First-principles data

Cu1 Ga1 Sr1 Zn2 (space group No. 44) by DFT-PBEsol => enthalpy of formation -0.23 eV/atom
Co2 Fe1 Pd3 (space group No. 8) by EAM (force field) (remark: doubtful) => atomic volume 13.2 Å³ per atom